DFT results

| formula | symmetry | case | method | remark | result |
|---|---|---|---|---|---|
| beta-Si3N4 | P63/m | B on Si's site next to Si on N's site, on the N site with 3 Si neighbours at a mean 1.73 Å, net spin 1 μB at charge -1 and 0 μB at charge -2, in a metastable form at charge -2 | HISS | one charge is never the lowest (negative U); the same atoms are lower as another defect; such values missed their lab check | relaxation energy (charge -1, from the geometry of charge -2) 0.74 eV; Huang Rhys factor (charge -1, from the geometry of charge -2) 9.3; effective phonon energy (charge -1, along the -1/-2 configuration coordinate) 70 meV; relaxation energy (charge -2, from the geometry of charge -1) 0.74 eV; Huang Rhys factor (charge -2, from the geometry of charge -1) 9.3; effective phonon energy (charge -2, along the -1/-2 configuration coordinate) 70 meV |
| orthorhombic HfO2 | Pca21 | aluminum-titanium pair (Al_Hf–Ti_Hf), most stable geometry for each charge state | DD-r2SCAN | the pair may not be bound; not checked against measurements | relaxation volume (charge -3, Fermi level at the valence band top) 3.7 Å³; relaxation volume (charge -3, Fermi level at the conduction band bottom) -1.8 Å³ |
| bixbyite O3Y2 | - | silicon-vacancy pair (Si_Y–V_O), charge +2, spin 1/2, on the Y site with 6 O at a mean 2.28 Å, about C1 symmetry, nucleus: O with 1 Si at 1.68 Å and 3 Y at 2.51 to 2.80 Å, 4.21 Å from the atom with the most spin | PBEsol on HSE06 geometries | - | isotropic ¹⁷O hyperfine coupling a -13.5 MHz; axial ¹⁷O hyperfine coupling b (A∥ = a + 2b) -1.37 MHz; quadrupole coupling eQVzz/h of ¹⁷O -3.78 MHz; net spin on the atom (in its Voronoi cell) 0.028 electrons |
| hydroxylated monoclinic ZrO2(-111), with 4.5 bridging OH per nm² | - | C atom (bonded to 3 H and N; C-N 1.45 Å; one of 9 alike) of intact adsorbed Ta(NMe2)5, coverage 0.75 per nm² | PBEsol ΔSCF on r2SCAN+rVV10 geometries | not checked against measurements; at best metastable, as a reacted form is lower; a bond of the surface opens | core-level C 1s binding-energy shift (relative to C bonded to 3 H and N in gaseous Ta(NMe2)5) -1.07 eV |
| MoO2Cl2* → MoOCl2* + O* step on Si-terminated t-MoSi2(112) at a N(CH3)2 precoverage of 4.0 nm⁻² | - | periodic surface cell of 1.24 square nanometres | RPBE//rev-vdW-DF2 | the surface itself rearranges; any barrier to entering the layer is left out | energy of the transition state relative to the gas-phase reactant 0.18 eV |
| TiO2 (α-PbO2 prototype, 16 f.u.) with 1 Mg-for-Ti and 1 W-for-Ti substitutions | - | most stable configuration found, fully relaxed cell | r2SCAN+rVV10 | this method missed its lab check; these methods wrongly put other TiO2 phases below rutile; the α-PbO2-type cell's phonons weren't tested | energy relative to the rutile phase -8.4 meV per formula unit |
| gas-phase abstraction reaction of Br atoms with GeH4 to give GeH3 and HBr | - | - | ωB97X-D3(BJ) | - | Ge-H distance (reacting bond in the first reactant) 1.53 Å; Ge-H Mayer bond order (reacting bond in the first reactant) 0.96; Hirshfeld charge on the Ge in the first reactant 0.24 e |
| oxygen vacancy (V_O) in the vicinity of the GeO2/Ge(001) interface | - | 2.1 Å into the amorphous GeO2 from interface 1, total charge 0, reaction: Ge-Ge + H2O → Ge-OH + H-Ge | HISS | one path at one site in one model; r2SCAN's zero-point terms may not suit the hybrids; not checked against measurements | energy of the transition state relative to the neutral site alone and H2O in the gas 2.03 eV |
| N vacancy plus F close to the interface between Al2SiO5 and the (0001) face of GaN | - | d = 1.5 Å into GaN, interface 1: Ga-polar GaN(0001)/Al2SiO5 | HSE06 | one site in one model; a metastable level; its depth differs with its charge; this method missed its lab check | transition level above valence band of GaN (+1/0) 1.81 eV |
| Si(CH2Cl)(CH3)2-OSiH3 cluster (model of a silylated oxide or low-k film) undergoing Si-O bond scission by water in aqueous solution | - | +3 explicit H2O, pure H2O, associative | PBE0-D3(BJ)/SMD//B3LYP-D4 | this method missed its lab check | Gibbs energy of the reactant complex relative to the separated reactants (25 °C) 20.3 kJ/mol; Gibbs energy of the first transition state relative to the separated reactants (Si-O forms, 25 °C) 129.7 kJ/mol; Gibbs energy of the first intermediate relative to the separated reactants (adduct, 25 °C) 123.3 kJ/mol; Gibbs energy of the second intermediate relative to the separated reactants (adduct, 25 °C) 128.7 kJ/mol; Gibbs energy of the third transition state relative to the separated reactants (Si-O breaks and 2 H transfers, 25 °C) 127.9 kJ/mol; Gibbs energy of the product complex relative to the separated reactants (25 °C) 26.2 kJ/mol |
| monoclinic Ga2O3 | - | hafnium-magnesium pair (Hf_Ga–Mg_Ga), charge +1, spin 1/2, on the Ga site with 6 O at a mean 2.00 Å and the Ga site with 6 O at a mean 2.00 Å, about C1 symmetry, nucleus: O with 2 Ga at 1.81 to 1.82 Å and 1 Mg at 1.98 Å, 2.89 Å from the atom with the most spin | r2SCAN on HSE06 geometries | - | quadrupole coupling eQVzz/h of ¹⁷O 4.97 MHz; net spin on the atom (in its Voronoi cell) 0.056 electrons |
| cubic CSi | F-43m | strained along the (100) plane normal, no lateral cell relaxation | r2SCAN | past the first instability in r2SCAN | stiffness of the softest long-wavelength acoustic wave (at 33% tensile strain) -4.7 GPa |
| oxygen interstitial defect in a-Ga-Zn-O, Ga/Zn = 5/1 | - | per-site values, averaged | HISS | a learned potential made the glass; not checked against measurements, and a related check on crystals missed | transition level below conduction band (0/-2) 2.12 eV; transition level above valence band (0/-2) 2.27 eV |
| reaction Ni(iPr-amd)2* → Ni(iPr-amd)* + iPr-amd* on Ni/Si-terminated NiSi(010) (axes b < a < c) | - | iPr-amd: N,N'-diisopropylacetamidinate | rev-vdW-DF2 | this method puts whole depositions too far uphill; the surface itself rearranges | reaction energy (each species adsorbed separately) -2.80 eV |
| diamond-cubic Ge | - | palladium on a lattice site (Pd_Ge), spin magnetic moments of 1 and 0 μB in charge states -1 and -2, respectively | r2SCAN | the spin is unsure; one charge would lose its carrier to a band; such barriers missed their lab check, and real ones can be far lower | classical capture barrier from the configuration-coordinate curves (electron capture at charge -1) 0.11 eV; Marcus capture barrier (electron capture at charge -1) 0.10 eV; Marcus capture barrier (hole capture at charge -2) 1.12 eV |
| RC for the gas-phase protolysis MoO2F2 + (CH3)2NNH2 → MoO2(CH3N(CH3)NH)F + HF | - | spin singlet | r2SCAN-D4//ωB97X-D3(BJ) | not checked against measurements | enthalpy at 298 K relative to the separated reactants -104.9 kJ/mol |
| GaSb (F-43m) with a substitutional carbon concentration of 1.1×10²¹ cm⁻³ (6.25% of the gallium sublattice) | - | periodically repeated neutral impurity, at the pure host's r2SCAN+rVV10 lattice constants, SOC not included | LAK on r2SCAN geometries | not checked against measurements; its carriers are neither clearly free nor bound; the conduction band edge is ill-defined | shift on doping of the lowest level into which the conduction band edge splits (majority spin) -0.988 eV; spectral weight of the lowest level into which the conduction band edge splits (majority spin) 51 %; shift on doping of the second-lowest level into which the conduction band edge splits (majority spin) 0.505 eV; spectral weight of the second-lowest level into which the conduction band edge splits (majority spin) 31 %; shift on doping of the third-lowest level into which the conduction band edge splits (majority spin) 0.909 eV; spectral weight of the third-lowest level into which the conduction band edge splits (majority spin) 14 % |
| clean CoSi2(111) with the surface stacking sequence Si/Co/Si | - | surface Co atom (bonded to 7 Si, and to Sn of the adsorbate; 0.5 Å below the adsorbate-free surface's top heavy atom) beside reacted SnCl4 (split into Cl2Sn (on Co and Si) and 2 × Cl (on Co and Si)), adsorbate coverage of 0.91 per nm² | r2SCAN on r2SCAN+rVV10 geometries | other products may be lower | Bader charge of Co (ground state) -1.12 e; Bader charge of Co (with the core hole, counting its charge) -0.84 e |
| clean, distorted cubic TaN(100) surface | - | surface N atom (bonded to 4 Ta, and to Si of the adsorbate; 0.4 Å above the adsorbate-free surface's top heavy atom) beside reacted SiMe3(OMe) (split into C3H9Si (on N) and CH3O (on Ta)), adsorbate coverage of 0.65 per nm² | RPBE ΔSCF on r2SCAN+rVV10 geometries | its lab check passed, but had no case like this; the thin slab distorts; the surface is metastable, as it has a lower form; the slab is probably too thin, so it may be 0.4 eV off; other products may be lower | core-level N 1s binding energy (from the Fermi level, calibrated to one measured line) 398.05 eV; core-level N 1s binding-energy shift (relative to the substrate's own line) -0.40 eV |
| initially bare anatase TiO2(001), after replacing 10.9 O per nm² by 2 F each | - | 1.28 nm² cell | HSE06//r2SCAN+rVV10 | a rebuilt layer, which a real surface needn't reach; the starting surface has a lower form | shift of the vacuum level from the unmodified surface (against the potential deep in the slab) 2.47 eV |
| SiO2(101) (α-cristobalite, 4.9 single silanols/nm²) | - | gain peak (mostly the antisymmetric C-H stretch of CH3 bonded to C) in the infrared difference spectrum (after less before, reacting groups only, field normal to the surface, 20 cm-1 line width) of the step Hf-O-H* + ZnEt2 → Hf-O-ZnEt* + C2H6 (earlier: HfCl4 binds at O-H and loses Cl as HCl, then H2O replaces the grafted group's Cl with OH, releasing HCl (three times)), slab model with a cell area of 1.6 nm² | r2SCAN+rVV10 | such values missed their lab check in r2SCAN+rVV10; the product may have lower forms | harmonic wavenumber 3087 cm-1 |
| reaction Al(C2H5)3Cl* → Al(C2H5)2Cl* + C2H5* on Al/Cu-terminated θ-CuAl2(101) | - | - | rev-vdW-DF2 | this method puts whole depositions too far uphill | reaction energy (each species adsorbed separately) -0.80 eV |
| formation of NiHF(CO)3 from Ni(CO)3 and HF by gas-phase oxidative addition | - | - | PBE0-D3(BJ)//ωB97X-D3(BJ) | the same calculation in ωB97M-V missed its lab check on transition metals' reaction enthalpies; the path may end in a higher isomer of the product | reaction enthalpy at 298 K 105.1 kJ/mol |
| Mg at the Σ5 (310)[001] symmetric tilt grain boundary in bcc W | - | substitutional solute on the W site, 6.3 atoms nm⁻² | r2SCAN + Landauer transport | this method missed its lab check on pure metals' clean boundaries; the solute changed the boundary's structure; may not be converged | specific resistance added to the clean boundary's 1.43 fΩ m²; specific resistance 2.57 fΩ m²; mean electron reflection probability 69.1 %; Landauer conductance per area 0.2693 ×10¹⁵ S/m² |
| a 6-layer stack of MoS2 in AbA CaC BcB CaC AbA BcB stacking | - | sites lettered from the bottom, anions in capitals | optB86b-vdW | not checked against measurements | spacing between the facing atomic planes of layers 1 and 2 (from the bottom) 3.038 Å; spacing between the facing atomic planes of layers 2 and 3 (from the bottom) 3.036 Å; spacing between the facing atomic planes of layers 3 and 4 (from the bottom) 3.036 Å; spacing between the facing atomic planes of layers 4 and 5 (from the bottom) 3.035 Å; spacing between the facing atomic planes of layers 5 and 6 (from the bottom) 3.038 Å |
| alpha-Al2O3 | R-3c | C on O's site next to Zn on Al's site, charge 0, spin 1/2, about C1 symmetry, nucleus: Al with 6 O at 1.83 to 1.98 Å, 2.89 Å from the atom with the most spin | HSE06 | this charge is never the stable one; the isotropic part lacks core polarization | principal ²⁷Al hyperfine value (smallest in size) 17.6 MHz; principal ²⁷Al hyperfine value (middle in size) 18.4 MHz; principal ²⁷Al hyperfine value (largest in size) 23.0 MHz |
| the reaction Ti(CH3)(Cp)* → Ti(CH3)* + (Cp)* on Si/Ti-terminated Ti5Si3(0001) | - | - | r2SCAN+rVV10//rev-vdW-DF2 | the same calculation in rev-vdW-DF2 missed its lab check; run without spin, with rev-vdW-DF2's change with spin added; the program warned about an electronic state; the saddle has no imaginary mode on a rigid slab | activation barrier from the adsorbed reactant 0.83 eV |
| diffusion of Al along the Σ9 (221)[1-10] symmetric tilt grain boundary of fcc Ir | - | - | PBEsol | the same calculation in r2SCAN missed its lab check | energy of the substitutional Al above the most stable state of Al there 0.00 eV; energy of the pair of substitutional Al and a vacancy on Ir sites above the most stable state of Al there 1.31 eV; energy of the Al interstitial or interstitialcy above the most stable state of Al there 1.26 eV |
| H_i defect in amorphous In-Sn-Zn oxide, cation ratio In:Sn:Zn = 3:1:2 | - | N = 145 atoms, sample 3 | HSE06 (relaxed in HSE06) + transition-state theory with r2SCAN prefactors | a learned potential made the glass; the activation energy is too high, to judge by measurements on In-Ga-Zn oxides | log10 of the defect's diffusivity in cm²/s (charge +1, at 100 °C) -16.4; log10 of the defect's diffusivity in cm²/s (charge +1, at 200 °C) -13.2; log10 of the defect's diffusivity in cm²/s (charge +1, at 300 °C) -11.1; log10 of the defect's diffusivity in cm²/s (charge +1, at 400 °C) -9.7 |
| Si dangling bond back-bonded to three Si atoms near the HfSiO4/Si(001) interface | - | 0.6 Å into the Si from interface 1, the upper (001) face of Si against HfSiO4, total charge 0, reaction: among the atoms of Si• + HCl, a step that breaks Cl-H and forms Si-H | HISS + transition-state theory with a kT/h prefactor | one path at one site in one model; a more direct path may be much lower; not checked against measurements | log10 of the zero-point-corrected forward rate per second (at 125 °C) 11.0; log10 of the zero-point-corrected forward rate per second (at 400 °C) 12.0 |
| bare TiN(100) | - | ordered monolayer of the phosphonic acid C6H6F9O3P (R-PO(OH)2 → RPO3H* + ½ H2, R = 1H,1H,2H,2H-perfluorohexyl), 3.74 molecules per nm², 2 per cell | rev-vdW-DF2 | this kind of calculation missed its lab check; such changes were mostly too negative | change in work function on coating 2.15 eV |
| isolated system of one neutral rhenium atom and one neutral iridium atom | - | lowest state identified, spin-unrestricted SCF | scalar-relativistic r2SCAN | - | net number of unpaired spins (1 Å apart) 4; net number of unpaired spins (1.1 Å apart) 4; net number of unpaired spins (1.2 Å apart) 4; net number of unpaired spins (1.3 Å apart) 2; net number of unpaired spins (1.4 Å apart) 2; net number of unpaired spins (1.5 Å apart) 2 |